Crystal & Symmetry & Case & Method & Remark & Result \\
\hline
overlayer of NO on the Si-terminated hexagonal MoSi$_{2}$(10$\bar{1}$1) surface & - & simulation cell of 1.07 nm² in the surface plane & rev-vdW-DF2 & at best metastable in rev-vdW-DF2 & work function (0.9 per nm²) 5.18 eV; mean Bader charge per adsorbate (0.9 per nm²) -2.27 e \\
amorphous SiO$_{2}$ surface bearing 4.1 OH groups per nm² & - & MoOCl4 adsorbed on a full inhibitor layer of bis(dimethylamino)dimethylsilane (bound by SiMe2(NMe2)2 + H* → SiC4H12N* + C2H7N; 2.1 per nm²), less one molecule per cell,, at a gas pressure of 10 Pa, in a 1.45 nm² simulation cell & transition-state theory on optB88-vdW//r2SCAN+rVV10 & not checked against measurements; one patch of a glass that a learned potential made; the adsorbed precursor is ionized, so this holds only at about one per cell; the reference layer relaxed to a lower form; the slab has a lower form; with estimated vibrations & log10 of the equilibrium fractional coverage by the intact molecule, ignoring reactions (400 °C) -6.2 \\
wurtzite GaN & P63mc & Fe on Ga's site next to a vacancy of N, charge +1, spin 5/2, about Cs symmetry, nucleus: Ga with 4 N at 1.94 to 1.95 Å, 3.19 Å from the atom with the most spin, mean of 2 alike & PBEsol on HSE06 geometries & - & net spin on the atom (in its Voronoi cell) 0.018 electrons \\
OH-covered bixbyite-type In$_{2}$O$_{3}$(111) with 3.4 nm⁻² bridge-bonded OH, after one-for-one F-for-OH exchange of 2.3 OH nm⁻² & - & lateral cell area of 1.78 nm² & HSE06//r2SCAN+rVV10 & - & highest occupied level of the slab (relative to vacuum) -7.46 eV; lowest unoccupied level of the slab (relative to vacuum) -4.72 eV \\
baddeleyite-type HfO$_{2}$ & - & Co$_\text{i}$ defect, net spin moment: 2 μB for charge +1, 1 μB for charge 0, metastable defect configuration for charge 0 & HISS + one-dimensional multiphonon theory with HSE06 coupling & near or past the s-wave limit, so it only shows fast capture; such values missed their lab check badly, and real capture can be far faster & direct multiphonon capture cross-section at 300 K (electron capture at charge +1) 3.6e-13 cm² \\
wurtzite CdS & P6$_{3}$mc & Sb$_\text{S}$ defect, chemical potentials referenced to the elemental phases & HSE06 hybrid DFT & not checked against measurements & formation energy with Fermi level in mid gap 3.04 eV; most stable charge with Fermi level in mid gap 0.00 e; formation energy with Fermi level at valence band top (charge +3) 1.21 eV; formation energy with Fermi level at valence band top (charge +1) 2.42 eV; formation energy with Fermi level at valence band top (charge 0) 3.04 eV; formation energy with Fermi level at valence band top (charge -1) 4.32 eV \\
cluster of 5 Cu atoms on the clean β-Si$_{3}$N$_{4}$(0001) surface & - & most stable flat-lying geometry & r2SCAN+rVV10 & the surface is metastable, as it has a lower form & shortest Cu-Cu distance within the cluster 2.34 Å; shortest distance to a surface N atom 1.91 Å; net Bader charge on the cluster 1.21 e; net Hirshfeld spin moment on the cluster 0.7 μB; adhesion energy against the free cluster frozen in this shape (positive if bound) 11.81 eV \\
Si(SiH$_{3}$)(NH$_{2}$)(OH)-SiH$_{3}$(aq) & - & starting species, no attack yet on the dash-marked bond & ωB97M-V/SMD//B3LYP-D4 & - & Si-Si Wiberg bond order (bond to the leaving group) 0.95; intrinsic atomic orbital charge on the central Si 0.99 e; intrinsic atomic orbital charge on the leaving Si 0.35 e; HOMO energy -9.282 eV; LUMO energy (may be a diffuse state) 0.883 eV \\
Ru & P6$_{3}$/mmc & free-standing 1.41 nm thick (10-10) film, 12 atomic planes, both surfaces ending in Ru 0.78 Å above the adjacent plane as cut & PBEsol on rescaled r2SCAN geometries & this method missed its lab check on elements' work functions & work function 4.90 eV \\
amorphous InGaZnO4 of low density (5.53 g/cm³) & - & O atom (bonded to 1 Ga and 3 Zn; 3.65 Å from the defect) at an O vacancy (charge 0; the missing O was bonded to 2 Ga and 2 Zn; nearest metals Ga at 1.2 Å, Zn at 1.8 Å, Zn at 1.9 Å, Ga at 2.6 Å and Ga at 2.9 Å) & HSE06 on r2SCAN geometries & such values missed their lab check; a learned potential made the glass & quadrupole coupling C_Q of ¹⁷O -1.34 MHz \\
Ca/Si co-substituted wurtzite AlN with cation-site fractions of 8.33% Ca and 8.33% Si & - & (0001) epitaxial film, 0% biaxial strain, alloy modeled by one Al$_{40}$Ca$_{4}$Si$_{4}$N$_{48}$ SQS & r2SCAN+rVV10 & not checked against measurements & lattice constant a 3.141 Å; lattice constant c 5.034 Å \\
ZnO(10$\bar{1}$0)-supported Ir_6 (clean surface, wurtzite phase) & - & unreacted adsorbed state & DFT (PBEsol) & the same calculation in r2SCAN+rVV10 missed its lab check; a larger cell may hold a lower, longer shape; rests on an intact structure that is metastable against reacting with the surface; the flat form isn't level & energy of the heaped or upright form less the flat-lying form -0.18 eV \\